Calculations on Cr$_5$Ni$_3$ (space group Cmmm, orthorhombic) with LDA yield a calculated band gap of 0.00 eV. Calculations on MnSe (space group P63/mmc) with HSE (remark: not the ground state) yield a calculated band gap of 0.00 eV. Measurements on MnSe (NaCl type, Fm-3m) find a band gap of 2.5 eV. Calculations on Ti$_6$Al$_2$O (space group P$\bar{3}$m1, trigonal) (at 6 GPa) with TASK yield a calculated band gap of 0.00 eV. Calculations on In$_4$SbSe$_3$ (space group I4/mmm, tetragonal) (+1% biaxial strain in the (001) plane) with rSCAN yield a calculated band gap of 0.00 eV.